Crystal & Symmetry & Functional & Remark & Bulk modulus B$_0$ [GPa] \\
\hline
Y$_6$Ga$_2$SeS$_{11}$ & Cm & MACE-MPA-0 (machine-learned potential) & - & 62 \\
Ba$_2$Ga$_3$Si & P$\bar{6}$m2 & SevenNet-l3i5 (machine-learned potential) & - & 39 \\
VPt7 & I4/mmm & PET-OMat-S (machine-learned potential) & - & 238 \\
Cs$_2$ZnSnTe$_2$Se$_2$ & C2 & PET-OMat-S (machine-learned potential) & - & 15 \\
Co$_2$MgSi & Immm & HSE06 & - & 191 \\
Ag$_2$AlTe$_3$ & Cc & PET-OMat-S (machine-learned potential) & - & 41 \\
FrOsF$_6$ & R$\bar{3}$ & PBEsol & - & 8 \\
GdYPd$_6$In & P3m1 & HSE06 & - & 111 \\
SrCuO$_2$ & Cmmm & SevenNet-0 (machine-learned potential) & - & 109 \\
BeZnTeSe & Pmc2$_1$ & PBEsol & - & 62 \\
LaAc & P4/mmm & PBEsol & - & 28 \\
Ta3Mo3C5N & P2 & PET-OMAD-S (machine-learned potential) & - & 306 \\
Sc4In3N7 & R3 & PBEsol & - & 197 \\
Ba$_4$Mg$_5$La & P4/mmm & SevenNet-0 (machine-learned potential) & - & 19 \\
PbTi$_2$SnO$_6$ & Amm2 & N12 & - & 70 \\
RhPtCu$_2$ & R3m & PET-OMAD-S (machine-learned potential) & - & 209 \\
Cr$_4$Ru & I4/m & MACE-MPA-0 (machine-learned potential) & - & 208 \\
Cd$_2$ZnSeTe$_2$ & Cmc2$_1$ & PET-MAD-S 1.6+D3(BJ) (machine-learned potential) & - & 46 \\
SrHfSb$_2$ & R$\bar{3}$m & PET-OMat-S (machine-learned potential) & - & 52 \\
InB2As3 & Imm2 & PBEsol & doubtful: it relaxed to a cell whose proportions differ from the given one's by over 8% & 99 \\
Sr8TeSe5 & C2/m & PET-OMAD-S (machine-learned potential) & - & 31 \\
Ge5S2Se2Te & Cm & PBEsol & - & 45 \\
Y$_3$Lu$_3$Ru$_4$Ni$_2$ & I4/mmm & r2SCAN & - & 115 \\
FeBi$_2$ & I4/mcm & PBEsol & - & 78 \\
TiAuTl & F$\bar{4}$3m & PBEsol & - & 113 \\
LiNbO3-type ZnGeO$_3$ & R3c & PBEsol & - & 216 \\
Pd$_2$PtNi$_5$ & Cmmm & MACE-MPA-0 (machine-learned potential) & - & 195 \\
Ti$_5$RhCo$_4$ & P4/mmm & PBEsol & - & 185 \\
MgPd$_2$As & Pnma & PBEsol & - & 120 \\
Mg$_4$VO$_5$ & I4/m & SevenNet-l3i5 (machine-learned potential) & not the ground state & 137 \\
Al$_3$GaN$_4$ & I$\bar{4}$2m & MACE-MPA-0 (machine-learned potential) & - & 191 \\
MgZr$_2$Pt & P4mm & PBEsol & - & 99 \\